3C-CSi, V_Si–N_C complex, 3C polytype, charge -1, spin 1, about C3v symmetry, nucleus: C with 4 Si at 1.88 to 1.91 Å, 2.97 Å from the atom with the most spin, mean of 6 alike
functional: DD-PBE0 on HSE06 geometries
isotropic ¹³C hyperfine coupling constant: 6.57 MHz
dipolar ¹³C hyperfine coupling constant T (A∥ = a_iso + 2T): 1.72 MHz
N↑ − N↓ in the atom's Voronoi cell: 0.031 electrons

C [Fd-3m], Si_C–Mg_C complex, charge +1, spin 1/2, about Cs symmetry, nucleus: C with 3 C at 1.47 to 1.62 Å and 1 Mg at 1.85 Å, with the most spin
functional: r2SCAN on HSE06 geometries
remark: probably depends on the cell's size; in a test radical the isotropic part was over 25% off the all-electron value
isotropic ¹³C hyperfine coupling constant: 46.1 MHz
dipolar ¹³C hyperfine coupling constant T (A∥ = a_iso + 2T): 24.8 MHz